Simulation summary

Q: What does PBE give for cubic In4NiO8Zn [F-43m] (remark: doubtful: it includes the strain energy of another functional's geometry)?
A: The enthalpy of mixing ΔH_mix from the Fd-3m end members ZnIn2O4 and NiIn2O4 is -0.288 meV per atom.